Q: What does r2SCAN + harmonic transition-state theory give for a vacant oxygen site near the boundary between the Al2O3 overlayer and indium-terminated InP(001) (5.8 Å into the amorphous Al2O3 from interface 1, the upper cation-terminated (001) face of InP against Al2O3, total charge +1, reaction: H in the O vacancy → the vacancy + H on a nearby anion) (remark: one path at one site in one model; only H's modes are counted; no tunnelling; not checked against measurements)?
A: The forward-rate isotope ratio, H over D, at T = 125 °C is 1.7 and the forward-rate isotope ratio, H over D, at T = 400 °C is 1.5.

Task: estimate the r2SCAN + harmonic transition-state theory result for a Si dangling bond (backed by two Si and one Ge, a model of the Pb1 centre) near the interface of SiO2 on Si0.75Ge0.25(001) strained to the silicon lattice (1.0 Å into the Si0.75Ge0.25 from interface 1, total charge -1, reaction: Si-H → H in one of that atom's back bonds) (remark: one path at one site in one model; a carrier stays in the bands, so the reacting atoms have another charge; only H's modes are counted, with one too many at the saddle; no tunnelling; the same calculation in HSE06 missed its lab check).
Answer: forward-rate isotope ratio, H over D, at T = 125 °C 1.2 and forward-rate isotope ratio, H over D, at T = 400 °C 1.1

Task: estimate the r2SCAN + harmonic transition-state theory result for a regular N atom near the interface of nitrided SiO2 on the polar faces of 4H-SiC (1.2 Å into the amorphous SiO2 from interface 1, the Si face, (0001), of 4H-SiC against nitrided SiO2, total charge +1, reaction: H in a bond of the channel → H on the interface's N) (remark: one path at one site in one model; only H's modes are counted; no tunnelling; not checked against measurements).
Answer: forward-rate isotope ratio, H over D, at T = 125 °C 2.9, forward-rate isotope ratio, H over D, at T = 400 °C 2.0, k_r,H/k_r,D at 125 °C 4.6 and k_r,H/k_r,D at 400 °C 2.5

Task: estimate the r2SCAN + harmonic transition-state theory result for a regular Si-O bond near the interface of SiO2 on Si0.5Ge0.5(001) strained to Si (0.6 Å into the Si0.5Ge0.5 from interface 1, total charge 0, reaction: Si-O + HF → Si-F + H-O) (remark: one path at one site in one model; only H's modes are counted, with one too many at the saddle; no tunnelling; not checked against measurements).
Answer: forward-rate isotope ratio, H over D, at T = 125 °C 1.6, forward-rate isotope ratio, H over D, at T = 400 °C 1.4, k_r,H/k_r,D at 125 °C 1.8 and k_r,H/k_r,D at 400 °C 1.4

Task: estimate the r2SCAN + harmonic transition-state theory result for a regular Si-O bond in the near-interface region of SiO2 on the (001) surface of Ge (1.8 Å into the amorphous SiO2 from interface 1, total charge 0, reaction: Si-O + H2 → Si-H + H-O) (remark: one path at one site in one model; may include a change elsewhere in the stack; only H's modes are counted; no tunnelling; not checked against measurements).
Answer: forward-rate isotope ratio, H over D, at T = 125 °C 1.4, forward-rate isotope ratio, H over D, at T = 400 °C 1.7, k_r,H/k_r,D at 125 °C 3.9 and k_r,H/k_r,D at 400 °C 2.5

Q: What does r2SCAN + harmonic transition-state theory give for a Si₂Ge≡Si• centre near the HfO2/SiO2/Si0.5Ge0.5(001) interface, Si0.5Ge0.5 pseudomorphically strained to Si (0.6 Å into the Si0.5Ge0.5 from interface 4, the lower (001) face of Si0.5Ge0.5 against SiO2, total charge +1, reaction: Si-H + H on an anion → bare Si + H2) (remark: one path at one site in one model; the reactants have a lower arrangement; only H's modes are counted; no tunnelling; the same calculation in HSE06 missed its lab check)?
A: The forward-rate isotope ratio, H over D, at T = 125 °C is 3.6 and the forward-rate isotope ratio, H over D, at T = 400 °C is 2.3.

Q: What does r2SCAN + harmonic transition-state theory give for a Si dangling bond (backed by two O and one Si) near the interface of SiO2 on Si(001) (model 2) (0.9 Å into the amorphous SiO2 from interface 1, total charge 0, reaction: Si-Cl + H2O → Si-OH + HCl) (remark: one path at one site in one model; only H's modes are counted, with one too many at the saddle; no tunnelling; not checked against measurements)?
A: The forward-rate isotope ratio, H over D, at T = 125 °C is 1.6, the forward-rate isotope ratio, H over D, at T = 400 °C is 1.4, the k_r,H/k_r,D at 125 °C is 0.7 and the k_r,H/k_r,D at 400 °C is 0.9.

Task: estimate the r2SCAN+rVV10 + harmonic transition-state theory result for a V_O defect in the vicinity of the interface between a-Al2O3 and the (001) surface of SnO (6.0 Å into the amorphous Al2O3 from interface 1, total charge +1, reaction: H in the O vacancy → the vacancy + H on a nearby anion) (remark: one path at one site in one model; only H's modes are counted; no tunnelling; not checked against measurements).
Answer: forward-rate isotope ratio, H over D, at T = 125 °C 1.8, forward-rate isotope ratio, H over D, at T = 400 °C 1.6, k_r,H/k_r,D at 125 °C 3.6 and k_r,H/k_r,D at 400 °C 2.2